DFT results

When a Zn atom (bonded to 4 O; 3.69 Å from the defect) at an O vacancy holding two H (charge +2; as one H on metal and a hydroxyl; the missing O was bonded to 2 In, 1 Ga and 1 Zn; nearest metals Ga at 1.9 Å, Zn at 2.1 Å, In at 2.3 Å, In at 2.5 Å and Zn at 3.3 Å) in amorphous InGaZnO4 (cooled at 3 K/ps) is calculated with r²SCAN (remark: such values missed their lab check; a learned potential made the glass), the nuclear quadrupole coupling constant C_Q of ⁶⁷Zn is -19.6 MHz and the quadrupolar asymmetry parameter ηQ is 0.45.